| Formula | Symmetry | System | Method | Result |
|---|---|---|---|---|
| PtGeSe | P213 | - | r2SCAN+rVV10 | bulk modulus B 141 GPa |
| MgIn2SnN4 | Pmn21 | temperature: 300, grain: 20 | r2SCAN+rVV10 | κ_L along c at room temperature (r2SCAN-BTE) 48.48 W/(m K) |
| BaTaNbSe4 | Pbcm | temperature: 600, bands: hse06, carriers: holes, doping: 19 | AMSET without the carriers' screening of phonons (r2SCAN's bands fitted to HSE06's, with spin-orbit coupling) | p-type carrier mobility at 600 K computed with AMSET 39 cm² V⁻¹ s⁻¹; AMSET hole mobility along the second-best axis at 600 K 53 cm² V⁻¹ s⁻¹; ratio of POP to total scattering rate for holes in the pristine crystal at T = 600 K 95 %; polar optical phonon scattering rate of holes in the pure crystal at 600 K 81.9 per ps; hole mobility at p = 10¹⁹ cm⁻³ and 600 K (AMSET) 33 cm² V⁻¹ s⁻¹; AMSET-predicted p-type electrical conductivity at a carrier density of 10¹⁹ cm⁻³ and T = 600 K 52 S/cm |
| ScMg9N2 | R3m | - | r²SCAN | crystal density 2.15 g cm⁻³; E_compound − E_competing phases 36 meV/atom; cohesive energy of the solid 2.94 eV/atom; DOS at the Fermi level 0.23 per eV per atom |